DFT results

According to transition-state theory with Eckart tunneling on CCSD(T)//ωB97X-D3(BJ), the gas-phase reaction SiH(CH3)3 + HCl → SiHCl(CH3)2 + CH4 (remark: the same calculation in ωB97M-V missed its lab check on rates) has a log10 rate constant (cm3 molecule-1 s-1, 100 °C, high-P limit) of -35.7, a log10 rate constant (cm3 molecule-1 s-1, 200 °C, high-P limit) of -30.9, a log10 rate constant (cm3 molecule-1 s-1, 300 °C, high-P limit) of -27.7 and a log10 rate constant (cm3 molecule-1 s-1, 400 °C, high-P limit) of -25.5.
At the transition-state theory with Eckart tunneling on ωB97M-V//ωB97X-D3(BJ) level, the addition MoOCl3(g) + H2O(g) → Mo(OH)2Cl3(g) (remark: not checked against measurements; may be far slower at low pressure) shows a log10 rate constant (cm3 molecule-1 s-1, 100 °C, high-P limit) of -24.9, a log10 rate constant (cm3 molecule-1 s-1, 200 °C, high-P limit) of -22.7, a log10 rate constant (cm3 molecule-1 s-1, 300 °C, high-P limit) of -21.2 and a log10 rate constant (cm3 molecule-1 s-1, 400 °C, high-P limit) of -20.1.
At the transition-state theory with Eckart tunneling on ωB97M-V//ωB97X-D3(BJ) level, the vapor-phase ligand metathesis of IrF6 with SiH2I2 giving IrF5I and SiH2FI (remark: not checked against measurements; in ωB97M-V at 300 °C it's limited by collisions, so only an upper bound; one step's saddle wasn't found in DFT; overstated, as the saddle lies below the reactants; strong spin-orbit coupling is left out) shows a log10 rate constant (cm3 molecule-1 s-1, 100 °C, high-P limit) of -9.7, a log10 rate constant (cm3 molecule-1 s-1, 200 °C, high-P limit) of -9.7, a log10 rate constant (cm3 molecule-1 s-1, 300 °C, high-P limit) of -9.6 and a log10 rate constant (cm3 molecule-1 s-1, 400 °C, high-P limit) of -9.6.
According to transition-state theory with Eckart tunneling on r2SCAN-D4//ωB97X-D3(BJ), the ligand-exchange reaction SiCl(CH3)3(g) + SiH3N(CH3)2(g) → SiCl(CH3)2(N(CH3)2)(g) + SiH3CH3(g) (remark: not checked against measurements) has a log10 rate constant (cm3 molecule-1 s-1, 100 °C, high-P limit) of -41.7, a log10 rate constant (cm3 molecule-1 s-1, 200 °C, high-P limit) of -36.5, a log10 rate constant (cm3 molecule-1 s-1, 300 °C, high-P limit) of -33.0 and a log10 rate constant (cm3 molecule-1 s-1, 400 °C, high-P limit) of -30.6.
According to transition-state theory with Eckart tunneling on r2SCAN-D4//ωB97X-D3(BJ), the gas-phase protolysis Rh(CH2CHCHCH2)Cp + HCOOH → Rh(CH2CHCHCH2)(HCOO) + CpH (remark: the same calculation in ωB97M-V missed its lab check on rates) has a log10 rate constant (cm3 molecule-1 s-1, 100 °C, high-P limit) of -27.1, a log10 rate constant (cm3 molecule-1 s-1, 200 °C, high-P limit) of -24.5, a log10 rate constant (cm3 molecule-1 s-1, 300 °C, high-P limit) of -22.7 and a log10 rate constant (cm3 molecule-1 s-1, 400 °C, high-P limit) of -21.5.
At the transition-state theory with Eckart tunneling on PBE0-D3(BJ)//ωB97X-D3(BJ) level, the gas-phase reaction SiCl3(CH2CH2CH3) + Si(O)(OSiH3)3 → SiCl3(CH2CHCH3) + Si(OH)(OSiH3)3 (second reactant: a molecular model of a non-bridging oxygen, which is an Si-O radical; surface modeled: silica) (remark: not checked against measurements; a lower saddle may exist; overstated, as the saddle lies below the reactants) shows a log10 rate constant (cm3 molecule-1 s-1, 100 °C, high-P limit) of -13.4, a log10 rate constant (cm3 molecule-1 s-1, 200 °C, high-P limit) of -14.3, a log10 rate constant (cm3 molecule-1 s-1, 300 °C, high-P limit) of -14.8 and a log10 rate constant (cm3 molecule-1 s-1, 400 °C, high-P limit) of -15.1.
According to transition-state theory with Eckart tunneling on r2SCAN-D4//ωB97X-D3(BJ), the gas-phase reaction MoOCl4 + C6H5OH → MoO(OC6H5)Cl3 + HCl (second reactant: a molecular model of a phenolic hydroxyl; surface modeled: an oxidised carbon mask, or a resist) (remark: not checked against measurements) has a log10 rate constant (cm3 molecule-1 s-1, 100 °C, high-P limit) of -15.4, a log10 rate constant (cm3 molecule-1 s-1, 200 °C, high-P limit) of -15.4, a log10 rate constant (cm3 molecule-1 s-1, 300 °C, high-P limit) of -15.4 and a log10 rate constant (cm3 molecule-1 s-1, 400 °C, high-P limit) of -15.3.
At the transition-state theory with Eckart tunneling on PBE0-D3(BJ)//ωB97X-D3(BJ) level, the formation of WHCl(CO)5 from W(CO)5 and HCl by gas-phase oxidative addition (remark: the same calculation in ωB97M-V missed its lab check on rates; overstated, as the saddle lies below the reactants; may be far slower at low pressure) shows a log10 rate constant (cm3 molecule-1 s-1, 100 °C, high-P limit) of -9.8, a log10 rate constant (cm3 molecule-1 s-1, 200 °C, high-P limit) of -10.3, a log10 rate constant (cm3 molecule-1 s-1, 300 °C, high-P limit) of -10.6 and a log10 rate constant (cm3 molecule-1 s-1, 400 °C, high-P limit) of -10.9.
At the transition-state theory with Eckart tunneling on PW6B95-D3(BJ)//ωB97X-D3(BJ) level, the abstraction reaction BBr3 + H → BBr2 + HBr in the gas phase shows a log10 rate constant (cm3 molecule-1 s-1, 100 °C, high-P limit) of -18.9, a log10 rate constant (cm3 molecule-1 s-1, 200 °C, high-P limit) of -17.0, a log10 rate constant (cm3 molecule-1 s-1, 300 °C, high-P limit) of -15.8 and a log10 rate constant (cm3 molecule-1 s-1, 400 °C, high-P limit) of -14.9.
At the transition-state theory with Eckart tunneling on PW6B95-D3(BJ)//ωB97X-D3(BJ) level, the gas-phase reaction Si(CH3)3(NHSi(CH3)3) + cyclo[CH2SiH2CH2SiH2] → Si(CH3)3(CH2SiH2CH2SiH2NHSi(CH3)3) (second reactant: a molecular model of a carbosilane ring of two Si; surface modeled: a low-k organosilicate) (remark: not checked against measurements) shows a log10 rate constant (cm3 molecule-1 s-1, 100 °C, high-P limit) of -38.9, a log10 rate constant (cm3 molecule-1 s-1, 200 °C, high-P limit) of -34.3, a log10 rate constant (cm3 molecule-1 s-1, 300 °C, high-P limit) of -31.2 and a log10 rate constant (cm3 molecule-1 s-1, 400 °C, high-P limit) of -29.1.
According to transition-state theory with Eckart tunneling on ωB97M-V//ωB97X-D3(BJ), the gas-phase protolysis SiH3N(CH3)2 + HCOOH → SiH3OCHO + HN(CH3)2 (remark: this method missed its lab check on rates; overstated, as the saddle lies below the reactants) has a log10 rate constant (cm3 molecule-1 s-1, 100 °C, high-P limit) of -11.7, a log10 rate constant (cm3 molecule-1 s-1, 200 °C, high-P limit) of -12.4, a log10 rate constant (cm3 molecule-1 s-1, 300 °C, high-P limit) of -12.8 and a log10 rate constant (cm3 molecule-1 s-1, 400 °C, high-P limit) of -13.1.
According to transition-state theory with Eckart tunneling on PW6B95-D3(BJ)//ωB97X-D3(BJ), the gas-phase reaction Si(OCH3)3(CH2CH2CH3) + Si(O)(OSiH3)3 → Si(OCH3)3(CH2CH2CH2) + Si(OH)(OSiH3)3 (second reactant: a molecular model of a non-bridging oxygen, which is an Si-O radical; surface modeled: silica) (remark: not checked against measurements; overstated, as the saddle lies below the reactants) has a log10 rate constant (cm3 molecule-1 s-1, 100 °C, high-P limit) of -13.0, a log10 rate constant (cm3 molecule-1 s-1, 200 °C, high-P limit) of -14.0, a log10 rate constant (cm3 molecule-1 s-1, 300 °C, high-P limit) of -14.6 and a log10 rate constant (cm3 molecule-1 s-1, 400 °C, high-P limit) of -15.0.
At the transition-state theory with Eckart tunneling on r2SCAN-D4//ωB97X-D3(BJ) level, the gas-phase reaction RuO4 + Si(NH2)(OSiH3)3 → RuO3(NHSi(OSiH3)3)(OH) (second reactant: a molecular model of an amino group on oxide; surface modeled: silicon oxynitride) (remark: not checked against measurements; spin-contaminated; part of the path wasn't followed, so the barrier may be higher) shows a log10 rate constant (cm3 molecule-1 s-1, 100 °C, high-P limit) of -29.8, a log10 rate constant (cm3 molecule-1 s-1, 200 °C, high-P limit) of -26.9, a log10 rate constant (cm3 molecule-1 s-1, 300 °C, high-P limit) of -24.9 and a log10 rate constant (cm3 molecule-1 s-1, 400 °C, high-P limit) of -23.4.
According to transition-state theory with Eckart tunneling on PW6B95-D3(BJ)//ωB97X-D3(BJ), the gas-phase ligand exchange Ir(acac)(CO)2 + Al(CH3)2Cl → IrCl(CO)2 + Al(acac)(CH3)2 (acac: acetylacetonate) (remark: not checked against measurements; overstated, as the saddle lies below the reactants) has a log10 rate constant (cm3 molecule-1 s-1, 100 °C, high-P limit) of -10.2, a log10 rate constant (cm3 molecule-1 s-1, 200 °C, high-P limit) of -11.3, a log10 rate constant (cm3 molecule-1 s-1, 300 °C, high-P limit) of -12.0 and a log10 rate constant (cm3 molecule-1 s-1, 400 °C, high-P limit) of -12.5.
At the transition-state theory with Eckart tunneling on CCSD(T)//ωB97X-D3(BJ) level, the gas-phase protolysis MoCl4 + N2H4 → Mo(NH2NH)Cl3 + HCl (remark: the same calculation in ωB97M-V missed its lab check on rates; overstated, as the saddle lies below the reactants; its basis overbinds saddles with such heavy atoms, so the barrier is probably too low) shows a log10 rate constant (cm3 molecule-1 s-1, 100 °C, high-P limit) of -10.6, a log10 rate constant (cm3 molecule-1 s-1, 200 °C, high-P limit) of -11.3, a log10 rate constant (cm3 molecule-1 s-1, 300 °C, high-P limit) of -11.7 and a log10 rate constant (cm3 molecule-1 s-1, 400 °C, high-P limit) of -11.9.
According to transition-state theory with Eckart tunneling on ωB97M-V//ωB97X-D3(BJ), the gas-phase silylation reaction SiH3N(CH3)2 + SiH2Cl2 → SiH3SiHCl2 + HN(CH3)2 (remark: not checked against measurements) has a log10 rate constant (cm3 molecule-1 s-1, 100 °C, high-P limit) of -34.2, a log10 rate constant (cm3 molecule-1 s-1, 200 °C, high-P limit) of -30.1, a log10 rate constant (cm3 molecule-1 s-1, 300 °C, high-P limit) of -27.4 and a log10 rate constant (cm3 molecule-1 s-1, 400 °C, high-P limit) of -25.6.
According to transition-state theory with Eckart tunneling on PBE0-D3(BJ)//ωB97X-D3(BJ), the gas-phase reaction BF3 + HCl → BClF2 + HF (remark: the same calculation in ωB97M-V missed its lab check on rates) has a log10 rate constant (cm3 molecule-1 s-1, 100 °C, high-P limit) of -27.2, a log10 rate constant (cm3 molecule-1 s-1, 200 °C, high-P limit) of -24.1, a log10 rate constant (cm3 molecule-1 s-1, 300 °C, high-P limit) of -22.1 and a log10 rate constant (cm3 molecule-1 s-1, 400 °C, high-P limit) of -20.6.
At the transition-state theory with Eckart tunneling on PBE0-D3(BJ)//ωB97X-D3(BJ) level, the vapor-phase ligand metathesis of NbCl5 with AlH(CH3)2 giving NbHCl4 and Al(CH3)2Cl (remark: not checked against measurements; in ωB97M-V at 300 °C it's limited by collisions, so only an upper bound; overstated, as the saddle lies below the reactants) shows a log10 rate constant (cm3 molecule-1 s-1, 100 °C, high-P limit) of -9.5, a log10 rate constant (cm3 molecule-1 s-1, 200 °C, high-P limit) of -9.4, a log10 rate constant (cm3 molecule-1 s-1, 300 °C, high-P limit) of -9.4 and a log10 rate constant (cm3 molecule-1 s-1, 400 °C, high-P limit) of -9.4.
At the transition-state theory with Eckart tunneling on PBE0-D3(BJ)//ωB97X-D3(BJ) level, the gas-phase protolysis WH2Cp2 + HCl → WHCp2Cl + H2 (remark: the same calculation in ωB97M-V missed its lab check on rates) shows a log10 rate constant (cm3 molecule-1 s-1, 100 °C, high-P limit) of -29.0, a log10 rate constant (cm3 molecule-1 s-1, 200 °C, high-P limit) of -25.5, a log10 rate constant (cm3 molecule-1 s-1, 300 °C, high-P limit) of -23.2 and a log10 rate constant (cm3 molecule-1 s-1, 400 °C, high-P limit) of -21.6.
According to transition-state theory with Eckart tunneling on PW6B95-D3(BJ)//ωB97X-D3(BJ), the gas-phase silylation Cu(Me-amd) + SiH4 → Cu(SiH3) + HMe-amd (HMe-amd: N,N'-dimethylacetamidine, Me-amd: N,N'-dimethylacetamidinate) (remark: not checked against measurements; overstated, as the saddle lies below the reactants; the pair may be trapped as a complex) has a log10 rate constant (cm3 molecule-1 s-1, 100 °C, high-P limit) of -12.3, a log10 rate constant (cm3 molecule-1 s-1, 200 °C, high-P limit) of -12.6, a log10 rate constant (cm3 molecule-1 s-1, 300 °C, high-P limit) of -12.7 and a log10 rate constant (cm3 molecule-1 s-1, 400 °C, high-P limit) of -12.8.
At the transition-state theory with Eckart tunneling on r2SCAN-D4//ωB97X-D3(BJ) level, the gas-phase reaction CH3CH2SH + SiH(NH2)3 → H2 + Si(NH2)3(SCH2CH3) (second reactant: a molecular model of a hydride on nitride; surface modeled: silicon nitride) (remark: not checked against measurements) shows a log10 rate constant (cm3 molecule-1 s-1, 100 °C, high-P limit) of -33.6, a log10 rate constant (cm3 molecule-1 s-1, 200 °C, high-P limit) of -29.9, a log10 rate constant (cm3 molecule-1 s-1, 300 °C, high-P limit) of -27.4 and a log10 rate constant (cm3 molecule-1 s-1, 400 °C, high-P limit) of -25.6.
At the transition-state theory with Eckart tunneling on ωB97M-V//ωB97X-D3(BJ) level, the gas-phase reaction Ru(C2H5)Cp(CO)2 + Si(OH)(NH2)3 → Ru(OSi(NH2)3)(C2H5)(CO)2 + CpH (second reactant: a molecular model of a silanol on nitride; surface modeled: silicon nitride) (remark: not checked against measurements; another of the model's groups binds in the highest saddle, which may lie too low; part of the path wasn't followed, so the barrier may be higher) shows a log10 rate constant (cm3 molecule-1 s-1, 100 °C, high-P limit) of -29.1, a log10 rate constant (cm3 molecule-1 s-1, 200 °C, high-P limit) of -26.6, a log10 rate constant (cm3 molecule-1 s-1, 300 °C, high-P limit) of -25.0 and a log10 rate constant (cm3 molecule-1 s-1, 400 °C, high-P limit) of -23.8.
According to transition-state theory with Eckart tunneling on r2SCAN-D4//ωB97X-D3(BJ), the gas-phase oxidative addition Ru(CH3)Cp(CO) + SiH2Cl2 → Ru(SiH2Cl)(CH3)CpCl(CO) (remark: the same calculation in ωB97M-V missed its lab check on rates; part of the path wasn't followed, so the barrier may be higher; overstated, as the saddle lies below the reactants; may be far slower at low pressure; the pair may be trapped as a complex) has a log10 rate constant (cm3 molecule-1 s-1, 100 °C, high-P limit) of -9.9, a log10 rate constant (cm3 molecule-1 s-1, 200 °C, high-P limit) of -11.0, a log10 rate constant (cm3 molecule-1 s-1, 300 °C, high-P limit) of -11.8 and a log10 rate constant (cm3 molecule-1 s-1, 400 °C, high-P limit) of -12.4.
According to transition-state theory with Eckart tunneling on PBE0-D3(BJ)//ωB97X-D3(BJ), the gas-phase protolysis Ni(tmeda)Cl2 + HCOOH → Ni(tmeda)(HCOO)Cl + HCl (tmeda: tetramethylethylenediamine) (remark: the same calculation in ωB97M-V missed its lab check on rates) has a log10 rate constant (cm3 molecule-1 s-1, 100 °C, high-P limit) of -17.2, a log10 rate constant (cm3 molecule-1 s-1, 200 °C, high-P limit) of -16.8, a log10 rate constant (cm3 molecule-1 s-1, 300 °C, high-P limit) of -16.5 and a log10 rate constant (cm3 molecule-1 s-1, 400 °C, high-P limit) of -16.2.